## alpha-quartz SiO₂, substitutional Se on the O site, charge -1, spin 1/2, about C1 symmetry, nucleus: O with 2 Si at 1.60 to 1.62 Å, 4.09 Å from the atom with the most spin
r²SCAN on HSE06 geometries results
remark: this charge is never the stable one; in a test radical the isotropic part was over 25% off the all-electron value
isotropic part of the ¹⁷O hyperfine tensor: -8.87 MHz
A_dip(¹⁷O) (A∥ = A_iso + 2A_dip): -0.61 MHz

## monoclinic HfO₂ [No. 14], O–O complex (Oᵢ–Oᵢ), charge +1, spin 1/2, about C1 symmetry, nucleus: O with 3 Hf at 2.05 to 2.11 Å and 1 O at 2.25 Å, 2.25 Å from the atom with the most spin
PBEsol on HSE06 geometries results
isotropic part of the ¹⁷O hyperfine tensor: -18.8 MHz
A_dip(¹⁷O) (A∥ = A_iso + 2A_dip): -20.5 MHz
nuclear quadrupole coupling constant of ¹⁷O: 1.18 MHz
N↑ − N↓ in the atom's Voronoi cell: 0.127 electrons